crystal & system & functional & remark & result \\
\hline
H_i defect in amorphous Ga-Zn oxide, cation ratio Ga:Zn = 5:1 & N = 174 atoms, sample 2, E$_{F}$ − E$_{CBM}$ = 0, with respect to ½H$_{2}$ & r²SCAN & a learned potential made the glass; not checked against measurements & formation energy at the most stable site (charge +1) -0.28 eV; formation energy at the most stable site (charge -1, counting only the hydride at -1) 0.40 eV \\
H_i defect in amorphous In-Zn oxide, cation ratio In:Zn = 1:1 & N = 162 atoms, sample 2, E$_{F}$ − E$_{CBM}$ = 0, with respect to ½H$_{2}$ & HISS & a learned potential made the glass; not checked against measurements & formation energy at the most stable site (charge +1) -1.12 eV; formation energy at the most stable site (charge -1, counting only the hydride at -1) 0.52 eV \\
H_i defect in amorphous Ga-Zn oxide, cation ratio Ga:Zn = 2:1 & N = 168 atoms, sample 8, E$_{F}$ − E$_{CBM}$ = 0, with respect to ½H$_{2}$ & HSE06 (relaxed in HSE06) & a learned potential made the glass; not checked against measurements; includes a lasting rearrangement of the glass & formation energy at the most stable site (charge -1, as a hydroxyl beside two trapped electrons) -0.17 eV \\
H at an interstitial site in low-density amorphous InGaZnO$_{4}$, ρ = 5.24 g cm⁻³ & N = 168 atoms, sample 7, E$_{F}$ − E$_{CBM}$ = 0, with respect to ½H$_{2}$ & HSE & a learned potential made the glass; not checked against measurements & formation energy at the most stable site (charge +1) -0.87 eV; formation energy at the most stable site (charge -1, counting only the hydride at -1) 0.39 eV \\
an O vacancy in amorphous In-Ga-Zn oxide (In:Ga:Zn = 5:1:6) & 162-atom sample no. 7, Fermi level at the conduction band minimum, against ½O2 & DD-PBE0 & a learned potential made the glass; not checked against measurements & formation energy at the most stable site (charge 0) 2.35 eV \\
H interstitial in amorphous In-Ga-Zn-O (In:Ga:Zn = 1:1:4) & N = 156 atoms, sample 6, E$_{F}$ − E$_{CBM}$ = 0, with respect to ½H$_{2}$ & r²SCAN & a learned potential made the glass; not checked against measurements & formation energy at the most stable site (charge +1) -1.15 eV; formation energy at the most stable site (charge -1, counting only the hydride at -1) 0.83 eV \\
interstitial H in amorphous In-Ga-Zn oxide (In:Ga:Zn = 2:2:1) & 168-atom sample no. 3, Fermi level at the conduction band minimum, against ½H2 & HISS & a learned potential made the glass; not checked against measurements; includes a lasting rearrangement of the glass & formation energy at the most stable site (charge -1, as a hydroxyl beside two trapped electrons) -0.53 eV \\
an O vacancy in amorphous In-Ga-Zn oxide (In:Ga:Zn = 3:1:1) & 168-atom sample no. 3, Fermi level at the conduction band minimum, against ½O2 & HSE & a learned potential made the glass; not checked against measurements & formation energy at the most stable site (charge +2) 1.70 eV; formation energy at the most stable site (charge 0) 2.18 eV \\